First-principles data

We ran MS-PBEl on Ca3Ga2O6 (space group I4/mmm) (at 9 GPa) and found that its volume is 12 Å³ per atom.
We ran r2SCAN+rVV10 on SnSiO4 (space group P2221) and found that its volume is 17 Å³ per atom.